HISS gives interstitial oxygen near the interface between amorphous HfO2 and the underlying amorphous InGa3Zn2O8 (5.9 Å into the amorphous InGa3Zn2O8 from interface 1, bonded to 1 Ga + 1 O + 1 Zn at charge 0, bonded to 3 Ga at charge -2) (remark: one site in one model; a metastable level in HSE06; includes a wider rearrangement of the stack; the defect moves or rebonds away from this site; not converged with the cell's size; its depth differs with its charge; the same calculation in HSE06 missed its lab check) a thermodynamic transition level ε(-1/-2) relative to the valence band maximum of amorphous InGa3Zn2O8 of 1.60 eV.
DFT (r2SCAN) predicts that C replacing O near the interface of an amorphous Al2O3 layer on amorphous InGa3Zn2O8 (1.8 Å from interface 1 on the amorphous InGa3Zn2O8 side) (remark: one site in one model; one charge is only metastable; includes a wider rearrangement of the stack; an unsure charge correction; its depth differs with its charge; the same calculation in HSE06 missed its lab check) has a thermodynamic transition level ε(+6/+4) relative to the valence band maximum of amorphous InGa3Zn2O8 of 3.12 eV.